First-principles data

At the r2SCAN+rVV10 level, Nb₅Fe (space group P4/mmm) shows a net magnetic moment μ of 0.10 μB per atom.
According to optB86b-vdW, Ba₂RuZnO₆ (space group Fm3̄m) (remark: not the ground state) has a net magnetic moment μ of 0.20 μB per atom.
According to HSE06, MnPd2Pb (space group Fm-3m) has a net magnetic moment μ of 1.17 μB per atom.
According to HISS, MgV₂Cl₆ (space group C2/m) (remark: not the ground state) has a net magnetic moment μ of 0.67 μB per atom.
According to r2SCAN, Zn₅NiV₄O₁₆ (space group C2/m) has a net magnetic moment μ of 0.08 μB per atom.
According to optB86b-vdW, CdFeSn (space group P4/nmm) has a net magnetic moment μ of 0.00 μB per atom.
At the HSE06 level, CoNi₅ (space group Cmmm) shows a net magnetic moment μ of 1.02 μB per atom.
According to rVV10, VS2 (space group R-3m) (+1.6% biaxial strain in the (0001) plane, other dimensions held) has a net magnetic moment μ of 0.21 μB per atom.
At the r2SCAN level, L12 Fe3Ga (space group Pm-3m) shows a net magnetic moment μ of 1.81 μB per atom.
At the SOGGA11 level, O3-LiCrO₂ shows a net magnetic moment μ of 0.75 μB per atom.
At the PBEsol+SOC level, MnZn₂CoSe₄ (space group P4̄2m) (-0.75% uniaxial strain along [001]) shows a net magnetic moment μ of 0.94 μB per atom.
According to LDA, Co8N (space group Fm-3m) (+1.5% shear strain between [001] and [110]) has a net magnetic moment μ of 1.18 μB per atom.